We ran ωB97X-D3(BJ) on the encounter complex in the gas-phase protolytic reaction of RuCl4 with CH3OH yielding Ru(CH3O)Cl3 and HCl (singlet state) and found that its Ru–Cl distance (bond broken in the reaction) is 2.18 Å, its Mayer bond order of the reaction's scissile Ru–Cl bond is 1.04, its H–O distance (bond broken in the reaction) is 0.97 Å, its Mayer bond order of the reaction's scissile H–O bond is 0.94, its separation of the ruthenium and oxygen atoms between which the reaction forms a bond is 2.22 Å and its Mayer bond order of the Ru–O bond formed in the reaction is 0.29.
When an F atom (bonded to W, and to Ti of the surface; one of 4 alike) of intact adsorbed WF6 on bare TiN(100) (coverage 0.86 per nm²) is calculated with r²SCAN+rVV10, the interatomic distance between bonded F and W atoms is 2.03 Å, the F–Ti bond length to the surface is 2.07 Å and the Δz above the uppermost heavy atom of the adsorbate-free surface is 2.0 Å.
We ran PBEsol on HSE06 geometries on the P–vacancy complex (P_C–V_C) in 4H-silicon carbide (P6_3mc, no. 186) (4H polytype, charge +2, spin 1/2, on the quasi-cubic site of C and the quasi-cubic site of C, about C1 symmetry, nucleus: P with 4 Si at 2.16 to 2.21 Å, part of the defect, 3.56 Å from the atom with the most spin) (remark: the isotropic part lacks core polarization; in a test radical the isotropic part was over 25% off the all-electron value) and found that its isotropic ³¹P hyperfine coupling constant is 4.70 MHz and its ³¹P dipolar HFC A_dip (A∥ = A_iso + 2A_dip) is 5.17 MHz.
When gaseous RuF4 is calculated with ωB97M-V//ωB97X-D3(BJ), the ground-state spin multiplicity is 5.
We ran DFT-LDA on magnesium- and tantalum-codoped wurtzite AlN, with 16.7% and 8.33% of cation sites occupied, respectively ((0001) film, ε_xx = ε_yy = -2%, single SQS cell (Al36Mg8Ta4N48), single ferroelectric domain) (remark: the same calculation in r2SCAN+rVV10 missed its lab check) and found that its effective thin-film piezoelectric coefficient d33,f (substrate-clamped, along the surface normal) is 4.54 pm/V.
We ran RPBE on NiSc (Pm-3m, no. 221) (remark: not checked against measurements) and found that its squared Drude plasma energy is 38.4 eV².
We ran harmonic transition-state theory on r²SCAN+rVV10//rev-vdW-DF2 on the reaction Ru(Me-amd)* + O* → Ru* + CH3NC(CH3)(O)NCH3* on Ru(0001) (Me-amd: N,N'-dimethylacetamidinate) (remark: the same calculation in rev-vdW-DF2 missed its lab check on barriers; the saddle is only one stage's, and another may be higher; DFT didn't follow the whole path) and found that its log10(k_f/s⁻¹) at 200 °C, per site at unit coverages is -14.9, its log10(k_f/s⁻¹) at 300 °C, per site at unit coverages is -10.2, its log10(k_f/s⁻¹) at 400 °C, per site at unit coverages is -6.9 and its log10 k_b (s⁻¹ per site, unit coverages) at 300 °C is 0.2.
When a free pair of neutral boron and niobium atoms (pair energy minus the sum of the isolated-atom energies, lowest state found) is calculated with scalar-relativistic Hartree-Fock (remark: not checked against measurements), the energy relative to the separated atoms at R = 0.125 Å is 9548.6 eV, the energy relative to the separated atoms at R = 0.15 Å is 6895.9 eV, the energy relative to the separated atoms at R = 0.2 Å is 4028.0 eV, the energy relative to the separated atoms at R = 0.25 Å is 2620.3 eV, the energy relative to the separated atoms at R = 0.3 Å is 1774.7 eV and the energy relative to the separated atoms at R = 0.35 Å is 1221.9 eV.
When the reaction [C4H9O3P]H* + RuO4 → [C4H9O3P]RuO3(OH)* at a full inhibitor layer of butylphosphonic acid (bound by BuPO3H2 → PC4H10O3* + ½ H2; 5.4 per nm²), less one molecule per cell, on clean Cu(111) (10 Pa gas pressure, 1.48 nm² cell) is calculated with transition-state theory on optB88-vdW//r²SCAN+rVV10 (remark: not checked against measurements; from a constrained structure, not a true saddle; its electronic state is in doubt; the rate leaves out the wait in a deeper state, so may be far too fast; the reference layer relaxed to a lower form; the top may be a constrained point on the way into the layer; with estimated vibrations), the log10(k_−1/s⁻¹) for the reverse step at 250 °C is -0.3 and the log10 of the fraction of impinging molecules that react at 250 °C is -4.7.
We ran HSE06-D3(BJ)//r²SCAN+rVV10 on the reaction O-H* + Hf(NMe2)4 → O-Hf(NMe2)3* + HNMe2 (Hf(NMe2)4 = tetrakis(dimethylamido)hafnium) on non-crystalline Ta2O5 with 4.7 surface OH groups per square nanometer (slab cell with a surface area of 1.27 nm²) (remark: not checked against measurements; one patch of a glass that a learned potential made; the slab has a lower form) and found that its ΔE_r for forming the adsorbed products from the non-interacting reactants is -2.75 eV, its net reaction energy with reactants and products at infinite separation is -1.95 eV and its gaseous product desorption energy is 0.80 eV.
When an O atom (bonded to 1 In, 1 Ga and 1 Zn; 3.61 Å from the defect) at interstitial H (charge +1; as a hydroxyl; nearest metals Ga at 2.3 Å, Zn at 2.4 Å, Ga at 2.8 Å, In at 3.1 Å and Zn at 3.2 Å) in amorphous phase of In-Ga-Zn-O with 4:2:3 cation stoichiometry is calculated with LAK on r²SCAN geometries (remark: such values missed their lab check; a learned potential made the glass; the sign means little, as η is near 1), the electric quadrupole coupling constant C_Q of the O-17 nucleus is 4.06 MHz.
When clean, dimerized Si0.5Ge0.5(100) with p(2x2) dimer buckling is calculated with r²SCAN ΔSCF on r²SCAN+rVV10 geometries (remark: one random arrangement of the alloy), the Si 2p3/2 core-electron binding energy (CEBE) in the slab interior at ~4 Å depth, referred to vacuum and anchored to one measured line is 104.21 eV.
When the etch step (*Si)2(*SiH)Si(NH2) + HF(g) → (*Si)2SiF(NH2) + *SiH2 (HF breaking the Si-Si dimer bond) on Si(100)-(2×1) fully covered by NH2–Si–Si–H dimers, all oriented the same way within the row (1.18 nm² slab model) is calculated with r²SCAN+rVV10 (remark: this method missed its lab check on barriers; a higher saddle may lie on the way), the intrinsic activation barrier (referenced to the adsorbed reactants) is 1.70 eV, the ΔE_TS vs. isolated reactants is 0.90 eV and the reverse activation barrier is 2.46 eV.
When the removal of NH3 from gaseous AlCl(NH3) to leave AlCl is calculated with r²SCAN-D4//ωB97X-D3(BJ) (remark: not checked against measurements), the bond dissociation energy D_0 is 0.51 eV.
When CHNH2 adsorbed on Al-terminated γ-TiAl(110) is calculated with rev-vdW-DF2, the longest N-H bond length in the adsorbate is 1.03 Å.
When a substitutional Ir dopant (Ir_Ge) in germanium (total magnetic moment 0 μB for q = +1 and 1 μB for q = 0) is calculated with HISS (remark: such values missed their lab check), the 0 K emission peak width (FWHM) for capture of a VBM hole by the 0 charge state is 0.10 eV.
We ran r²SCAN on a Zn atom (bonded to 5 O; to 4 O without the defect; 3.68 Å from the defect) at interstitial H (charge -1; as a hydroxyl; nearest metals Zn at 2.4 Å, Ga at 2.5 Å, Ga at 2.7 Å, Zn at 2.9 Å and Zn at 2.9 Å) in amorphous-phase InGaZnO4 (remark: not checked against measurements; a learned potential made the glass; it may ionize in a larger cell; metals trap two of the electrons, and in HSE06 such forms are almost never as stable as charge +1; without the cell's charged background, about 0.2 eV higher per unit of positive charge; with the core hole its sign may differ) and found that its initial-state Zn 1s core-level shift (CLS) from the mean Zn binding energy in the defect-free film is -0.19 eV and its ΔE_B(Zn 1s, initial state) with respect to the same site in the defect-free cell is -0.39 eV.
We ran HSE06 ΔSCF on r²SCAN+rVV10 geometries on a Hf atom (in C12H34HfN4; bonded to 4 N, and to O of the surface) of reacted Hf(NEtMe)4 (turned into C12H34HfN4 (with H2 from the slab, on O)) on α-cristobalite SiO2(101) with 4.9 single silanols per nm² (coverage 0.61 per nm²) (remark: not checked against measurements; other products may be lower; less sure for a transition metal in a compound) and found that its Hf 4f7/2 XPS chemical shift vs. Hf bonded to 4 N in TEMAHf vapor is 1.79 eV.
We ran r²SCAN+rVV10 on a single Ir adatom at an A step (with a square microfacet), with Al in every second site of its edge, of Ir(111) (remark: the adatom is metastable, as it's lower once it enters or rearranges the surface; the added element's arrangement is assumed) and found that its E_step − E_terrace (adatom at the lower step edge) is -1.799 eV.
We ran ωB97M-V//ωB97X-D3(BJ) on the gas-phase dissociation NiCl2(cod)⁺ (rearranged) → NiCl(cod)⁺ + Cl (cod: 1,5-cyclooctadiene) (remark: not checked against measurements; spin-contaminated; a ground state's spin is unsure) and found that its dissociation energy D_0 is 1.64 eV.
We ran r²SCAN-D4//PBE0-D3(BJ) on the gas-phase reaction Al(NHtBu)3 → Al(NH2)(NHtBu)2 + Me2C=CH2 (remark: not checked against measurements) and found that its ΔH_298K for the reaction is 53.7 kJ/mol.
When the Ga self-interstitial (Ga_i) in gallium(III) phosphide (charge 0, spin 1/2, about Cs symmetry, nucleus: P with 4 Ga at 2.36 to 2.38 Å, 3.45 Å from the atom with the most spin, mean of 2 alike) is calculated with HSE (remark: this charge is never the stable one; the state is in doubt; the isotropic part lacks core polarization), the isotropic ³¹P hyperfine coupling constant is 58.0 MHz and the ³¹P dipolar HFC A_dip (A∥ = A_iso + 2A_dip) is 2.89 MHz.
When transfer of C6H6 from adsorbed Mo(C6H6) to the Mo(111) surface, leaving a Mo adatom is calculated with rev-vdW-DF2 (remark: the saddle has no imaginary mode on a rigid slab; an earlier saddle may be higher), the d_TS(Mo-C), breaking bond is 2.78 Å, the net adsorbate charge at the transition state from Bader analysis is -1.14 e and the zero-point energy correction to the forward activation energy is -0.16 eV.
We ran DD-r²SCAN + one-dimensional multiphonon theory with HSE06 coupling on a N dopant on an O site (N_O) in beta-gallia (on O bonded to 4 Ga at 2.01 Å on average, magnetization 1 μB per cell at charge 0 and 0 μB per cell at charge -1, not the lowest-energy form at charge 0) (remark: the host also self-traps holes; from an extrapolated curve; near or past the s-wave limit, so it only shows fast capture; such values missed their lab check badly, and real capture can be far faster) and found that its direct nonradiative multiphonon hole capture cross section at room temperature, initial charge state -1 is 7e-17 cm².
When Mo(CO)6 adsorbed on a full inhibitor layer of butyl(dimethylamino)dimethylsilane (bound by SiMe2(nBu)(NMe2) + H* → SiC6H15* + C2H7N; 2.7 per nm²), less one molecule per cell, on non-crystalline Al2O3 with 7.2 surface OH groups per square nanometer (slab cell with a surface area of 1.11 nm²) is calculated with optB88-vdW//r²SCAN+rVV10 (remark: not checked against measurements; one patch of a glass that a learned potential made; the reference layer relaxed to a lower form; the slab has a lower form), the adsorption energy for molecular (undissociated) adsorption, negative if favorable is -0.65 eV.
We ran HSE06 ΔSCF on r²SCAN+rVV10 geometries on an N atom (in C4H10N; bonded to H and C, and to Hf of the surface) of reacted SiH2(NHtBu)2 (split into C4H12NSi (on Hf and O) and C4H10N (on Hf)) on HfO2(-111) (monoclinic, clean surface) (surface coverage 0.76 nm⁻²) (remark: its lab check passed, but had no case like this; other products may be lower) and found that its nitrogen 1s ionisation energy referred to the adsorbate-free surface's vacuum level after calibration against a single measured line is 402.14 eV.
We ran PBE0-D3(BJ)//ωB97X-D3(BJ) on the gas-phase dissociative ionization e⁻ + AcOEt → OEt + CH3CO⁺ + 2 e⁻ (parent molecule: ethyl acetate) (remark: a structure keeps a stray imaginary mode) and found that its thermodynamic threshold energy at 0 K is 11.12 eV.
When a free pair of neutral iron and mercury atoms (for the lowest-energy unrestricted determinant found) is calculated with scalar-relativistic Hartree-Fock (remark: unlike r2SCAN's), the number of spin-up minus spin-down electrons with the atoms 0.6 Å apart is 2, the number of spin-up minus spin-down electrons with the atoms 0.7 Å apart is 2, the number of spin-up minus spin-down electrons with the atoms 0.8 Å apart is 2, the number of spin-up minus spin-down electrons with the atoms 0.9 Å apart is 2, the number of spin-up minus spin-down electrons with the atoms 1 Å apart is 4 and the number of spin-up minus spin-down electrons with the atoms 1.3 Å apart is 6.
When an intermediate of the gas-phase ligand exchange NbF5 + Al(N(CH3)2)3 → Nb(N(CH3)2)F4 + Al(N(CH3)2)2F (2S+1 = 1, both reactant-side and product-side bonds present) is calculated with ωB97X-D3(BJ), the Nb–F distance (bond broken in the reaction) is 2.10 Å, the Mayer bond order of the reaction's scissile Nb–F bond is 0.39, the Al–N distance (bond broken in the reaction) is 1.98 Å, the Mayer bond order of the reaction's scissile Al–N bond is 0.55, the separation of the niobium and nitrogen atoms between which the reaction forms a bond is 2.17 Å and the Mayer bond order of the Nb–N bond formed in the reaction is 0.64.
When a substitutional Pt dopant (Pt_C) in diamond (carbon) (defect density 1e20 cm-3, -1 charge state, 3 unpaired spins, electron-phonon scattering not included) is calculated with HSE06 (partly with r²SCAN force constants) + T-matrix and Boltzmann transport (remark: the same calculation in r2SCAN missed its lab check on dopants that give free carriers; leaves out scattering by the defect's spin or reorientation; from a small supercell, whose images affect the defect strongly), the ⟨τ_ph-def⁻¹⟩ at 4 THz (IFC perturbation only) is 0.20 ns⁻¹, the ⟨τ_ph-def⁻¹⟩ at 6 THz (IFC perturbation only) is 1.0 ns⁻¹, the ⟨τ_ph-def⁻¹⟩ at 8 THz (IFC perturbation only) is 3.7 ns⁻¹, the ⟨τ_ph-def⁻¹⟩ at 12 THz (IFC perturbation only) is 40 ns⁻¹, the ⟨τ_ph-def⁻¹⟩ at 16 THz (IFC perturbation only) is 190 ns⁻¹ and the ⟨τ_ph-def⁻¹⟩ at 24 THz (IFC perturbation only) is 110 ns⁻¹.
We ran HSE06 (relaxed in HSE06) + transition-state theory with r²SCAN prefactors on an O vacancy in amorphous In-Zn oxide (In:Zn = 1:5) (150-atom sample no. 5) (remark: a learned potential made the glass; not checked against measurements; the highest saddle's energy is only estimated) and found that its log10 of the defect diffusion coefficient in cm²/s for charge state +2 at 100 °C is -18.8, its log10 of the defect diffusion coefficient in cm²/s for charge state +2 at 200 °C is -14.9, its log10 of the defect diffusion coefficient in cm²/s for charge state +2 at 300 °C is -12.4 and its log10 of the defect diffusion coefficient in cm²/s for charge state +2 at 400 °C is -10.7.
When an O atom (neighbours Ga at 1.85 Å (which has 3 O), Zn at 2.03 Å (5 O), In at 2.26 Å (6 O), In at 2.33 Å (5 O); 2.81 Å from the defect) at an O vacancy holding one H (charge +1; as H on metal; the missing O was bonded to 2 In, 1 Ga and 1 Zn; nearest metals Ga at 1.9 Å, In at 2.4 Å, In at 2.5 Å, Zn at 2.6 Å and In at 3.4 Å) in amorphous phase of In-Ga-Zn-O with 3:1:1 cation stoichiometry is calculated with HSE06 ΔSCF on r²SCAN geometries (remark: not checked against measurements; a learned potential made the glass; without the cell's charged background, about 0.2 eV higher per unit of positive charge), the O 1s BE shift vs. mean O BE of the defect-free film is 0.08 eV.